Simulation summary

TASK gives a neutral V_Ta center in tetragonal Ti2TaGe2 (P4/mbm) (30-atom cell) a density of electronic states g(E) within roughly 0.4 eV on either side of the Fermi level of 0.515 states/eV per atom.